Calculated properties

DFT (PBEsol) predicts that TaW3CN3 (Pmm2) has an electronic density of states near the Fermi level (within about 0.2 eV) of 0.373 states/eV per atom, a Voigt–Reuss–Hill shear modulus of 232.7 GPa, a VRH-averaged elastic modulus E of 583.9 GPa, a VRH Poisson's ratio of 0.255, a polycrystalline longitudinal elastic wave velocity v_l of 6.660 km/s and a speed of sound (shear waves, polycrystal) of 3.820 km/s.
SCAN+rVV10 gives YSc2 (No. 139) an electronic density of states near the Fermi level (within about 0.2 eV) of 1.834 states/eV per atom and a ⟨v_F⟩ of 2.335 10⁵ m/s.
hybrid DFT (HSE06) gives L12 HfPt3 (Pm-3m) (-0.75% biaxial strain in the (001) plane) an electronic density of states near the Fermi level (within about 0.2 eV) of 0.048 states/eV per atom, an energy difference ΔE with respect to the unstrained lattice of 2.164 meV atom⁻¹ and a direction-averaged in-plane stress σ_ip (positive for tension) of -2.899 GPa.
DFT (PBEsol) predicts that Ni2CuAl3 (P-3m1) (on the lattice of Pd2CuAl3) has an electronic density of states near the Fermi level (within about 0.2 eV) of 0.291 states/eV per atom.
AM05 gives ZnScZr2 (P4mm) an electronic density of states near the Fermi level (within about 0.2 eV) of 1.121 states/eV per atom and a ⟨v_F⟩ of 2.017 10⁵ m/s.
hybrid DFT (HSE06) gives ordered Sn0.5Ge0.5 (No. 36) an electronic density of states near the Fermi level (within about 0.2 eV) of 0.449 states/eV per atom and a ⟨v_F⟩ of 8.317 10⁵ m/s.
SCAN predicts that HfScN2 (No. 194) has an electronic density of states near the Fermi level (within about 0.2 eV) of 0.281 states/eV per atom.
rVV10 predicts that TiHf2S2Se4 (No. 156) (-4.5% biaxial strain in (0001), no Poisson relaxation) has an electronic density of states near the Fermi level (within about 0.2 eV) of 0.208 states/eV per atom, an energy difference ΔE with respect to the unstrained lattice of 46.02 meV atom⁻¹ and a direction-averaged in-plane stress σ_ip (positive for tension) of -7.399 GPa.
hybrid DFT (HSE06) predicts that Rh3V (No. 194) has an electronic density of states near the Fermi level (within about 0.2 eV) of 0.477 states/eV per atom.
DFT (LDA) predicts that YbNi4Zn (F-43m) (remark: doubtful) has an electronic density of states near the Fermi level (within about 0.2 eV) of 1.091 states/eV per atom.
AM05 gives W3Nb2 (No. 166) an electronic density of states near the Fermi level (within about 0.2 eV) of 0.500 states/eV per atom.
DFT (PBEsol) predicts that Zr3Ti3Zn2Si (P-62m) has an electronic density of states near the Fermi level (within about 0.2 eV) of 1.482 states/eV per atom, a Voigt–Reuss–Hill shear modulus of 41.84 GPa, a VRH-averaged elastic modulus E of 112.7 GPa, a second-order elastic constant C11 of 182.5 GPa, a second-order elastic constant C12 of 73.70 GPa and a second-order elastic constant C13 of 111.8 GPa.
SOGGA predicts that AlCuPdRh (No. 216) (under 6 GPa) has an electronic density of states near the Fermi level (within about 0.2 eV) of 0.285 states/eV per atom and a ⟨v_F⟩ of 6.097 10⁵ m/s.
OFR2 gives ordered Hf2Ga0.5Al0.5N (No. 187) an electronic density of states near the Fermi level (within about 0.2 eV) of 0.309 states/eV per atom.
DFT (r2SCAN) gives Sn2Hg2STe2Se (Pm) an electronic density of states near the Fermi level (within about 0.2 eV) of 0.306 states/eV per atom.
LDA (VWN) predicts that Ti4AgAl3 (I4/mmm) (on the lattice of Sc4AgAl3) has an electronic density of states near the Fermi level (within about 0.2 eV) of 1.361 states/eV per atom.
hybrid DFT (HSE06) gives SnAgLu2 (No. 225) an electronic density of states near the Fermi level (within about 0.2 eV) of 0.613 states/eV per atom and a ⟨v_F⟩ of 4.714 10⁵ m/s.
TM predicts that NaCl-type indium monotelluride has an electronic density of states near the Fermi level (within about 0.2 eV) of 0.471 states/eV per atom and a ⟨v_F⟩ of 9.736 10⁵ m/s.
DFT (r2SCAN) predicts that AlSnMn (No. 131) has an electronic density of states near the Fermi level (within about 0.2 eV) of 0.412 states/eV per atom, a spin polarisation near the Fermi level of 15.70 % and a largest local spin magnetic moment μ_spin of 2.924 μ_B.
DFT (PBEsol) gives Ru3WTi4 (No. 139) an electronic density of states near the Fermi level (within about 0.2 eV) of 0.744 states/eV per atom, a Voigt–Reuss–Hill shear modulus of 91.50 GPa, a VRH-averaged elastic modulus E of 241.6 GPa, a second-order elastic constant C11 of 346.3 GPa, a second-order elastic constant C12 of 185.5 GPa and a second-order elastic constant C13 of 140.9 GPa.
optPBE-vdW gives CaF2-type nickel disilicide (+2.25% biaxial strain in (110), no Poisson relaxation) an electronic density of states near the Fermi level (within about 0.2 eV) of 0.323 states/eV per atom, a ⟨v_F⟩ of 7.014 10⁵ m/s, an energy difference ΔE with respect to the unstrained lattice of 11.73 meV atom⁻¹ and a direction-averaged in-plane stress σ_ip (positive for tension) of 5.946 GPa.
HSE06+D3(BJ) predicts that Ti3SSe3Te2 (No. 156) has an electronic density of states near the Fermi level (within about 0.2 eV) of 0.246 states/eV per atom.
DFT (r2SCAN) gives CdYSi (No. 189) (in the YAgSi lattice) an electronic density of states near the Fermi level (within about 0.2 eV) of 0.707 states/eV per atom.
DFT (r2SCAN) predicts that NbTiB4 (P6/mmm) has an electronic density of states near the Fermi level (within about 0.2 eV) of 0.236 states/eV per atom, an unscreened plasma energy averaged over polarisation directions of 6.826 eV, an ab-plane unscreened plasma frequency of 6.848 eV, a Drude plasma energy ħω_p along the c axis of 6.783 eV, a ⟨ρλ⟩ (orientational average) of 8.806 10⁻¹⁶ Ω m² and a basal-plane resistivity scaling figure of merit (ρ_0λ) of 8.760 10⁻¹⁶ Ω m².